DFT results

## mercury gallium vanadium oxide (Hg₄GaVO₈) (F222, No. 22), strained +1.8% in shear between [001] and [010]
PBE+D3(BJ) results
remark: doubtful: the differences between the cells may be largely numerical noise or rounding
orientationally averaged effective hole mass (harmonic average): 3.083 m0

## molybdenum tungsten sulfide (MoWS₄) (C2/m, No. 12), under biaxial strain of +0.5% in the (100) plane
GFN1-xTB (tight binding) results
orientationally averaged effective hole mass (harmonic average): 1.021 m0

## Mg2TiSiO6 (R3), -2.4% uniaxial strain along [11-20]
PBEsol results
remark: doubtful
orientationally averaged effective hole mass (harmonic average): 1.826 m0

## rocksalt LiCl, under biaxial strain of +2% in the (001) plane
WC results
remark: doubtful
orientationally averaged effective hole mass (harmonic average): 1.113 m0

## barium titanium oxide (BaTiO₃) (Amm2, No. 38), under uniaxial strain of +4.5% in the [100] direction
PBE results
orientationally averaged effective hole mass (harmonic average): 1.254 m0
strain energy: 13.71 meV per atom
stress along the uniaxial loading direction (positive for tension): 7.298 GPa

## MgCdSSe (Pmm2, No. 25)
TASK results
orientationally averaged effective hole mass (harmonic average): 0.586 m0

## MgZnO2 (Cm), +1.2% uniaxial strain along [010]
TPSS results
remark: doubtful
orientationally averaged effective hole mass (harmonic average): 0.852 m0

## SnSi₂O₆ (C2, No. 5), under an applied pressure of 8 GPa
AM05 results
remark: doubtful
orientationally averaged effective hole mass (harmonic average): 2.931 m0

## indium gallium aluminum nitride (InGaAl₂N₄) (Pm, No. 6)
r2SCAN results
orientationally averaged effective hole mass (harmonic average): 0.617 m0

## yttrium aluminum oxide (YAlO₃) (Imma, No. 74), under biaxial strain of +2% in the (001) plane
LDA results
remark: doubtful
orientationally averaged effective hole mass (harmonic average): 1.094 m0

## Mo₃WSe₄Te₄ (Imm2, No. 44), under biaxial strain of +1.5% in the (010) plane
rVV10 results
orientationally averaged effective hole mass (harmonic average): 1.200 m0
strain energy: 5.203 meV per atom
⟨σ_∥⟩ (tension positive): 2.269 GPa

## SnCd₂SiO₆ (R3, No. 146)
PBE results
remark: doubtful
orientationally averaged effective hole mass (harmonic average): 2.381 m0

## ZnCO₃ (R-3c, No. 167), same cell size and shape as CdCO₃
LDA results
remark: doubtful
orientationally averaged effective hole mass (harmonic average): 1.955 m0

## Ga₄TeSeS₂ (P3m1, No. 156)
r2SCAN+rVV10 results
orientationally averaged effective hole mass (harmonic average): 0.268 m0

## ZrHf₂SiO₈ (P2, No. 3), same cell size and shape as Hf₂ZrTiO₈
PBE results
remark: doubtful
orientationally averaged effective hole mass (harmonic average): 4.056 m0

## MoWS₃Se, ultrathin sheet, in-plane uniaxial ε = -1.6%, ⊥ shortest lattice translation
LDA results
orientationally averaged effective hole mass (harmonic average): 0.512 m0

## SiTe₂ (I-42d, No. 122)
PBEsol results
orientationally averaged effective hole mass (harmonic average): 0.342 m0

## lutetium silver sulfide (LuAgS₂) (I4₁/amd, No. 141), +1.6% biaxial strain parallel to (100), zero out-of-plane strain
r2SCAN results
orientationally averaged effective hole mass (harmonic average): 0.572 m0
strain energy: 4.860 meV per atom
⟨σ_∥⟩ (tension positive): 2.243 GPa

## SnPbZrTiO6 (Pmm2)
PBE results
orientationally averaged effective hole mass (harmonic average): 0.489 m0

## In₃P₂As (Imm2, No. 44)
r2SCAN results
orientationally averaged effective hole mass (harmonic average): 0.129 m0
shear modulus (VRH average): 32.76 GPa
E_VRH: 83.97 GPa
Voigt-Reuss-Hill Poisson ratio ν_VRH: 0.282
Vickers hardness H_V from an empirical formula: 4.946 GPa

## sodium potassium niobium oxide (NaKNb₂O₆) (R3, No. 146)
LDA results
remark: doubtful
orientationally averaged effective hole mass (harmonic average): 1.941 m0

## hafnium zirconium oxide (HfZr₃O₈) (Pmmm, No. 47), under an applied pressure of 6 GPa
optB88-vdW results
remark: doubtful
orientationally averaged effective hole mass (harmonic average): 0.714 m0

## scandium gallium aluminum nitride (ScGaAl₂N₄) (Pm, No. 6)
r2SCAN results
remark: doubtful
orientationally averaged effective hole mass (harmonic average): 1.571 m0

## rubidium cadmium iodide (RbCdI₃) (P6₃mc, No. 186)
LDA results
remark: doubtful
orientationally averaged effective hole mass (harmonic average): 0.589 m0